DFT results

Within TASK, defect complex of an oxygen vacancy and an added hydrogen atom near the a-HfO₂/a-Al₂O₃ heterointerface (0.1 Å into the amorphous Al2O3 from interface 1) (remark: one site in one model; a metastable level in HSE06; the same calculation in HSE06 missed its lab check) is found to have a transition level above valence band of amorphous HfO2 (+1/0) of 4.27 eV and a transition level above valence band of amorphous HfO2 (0/-1) of 4.45 eV.
O-deficient site (V_O) with 2 H added, close to the a-HfO₂/a-SiO₂ interface (2.7 Å into the amorphous HfO2 from interface 1) was studied in DFT-r2SCAN (remark: one site in one model; the same calculation in HSE06 missed its lab check), where its transition level above valence band of amorphous HfO2 (+2/0) equals 2.88 eV.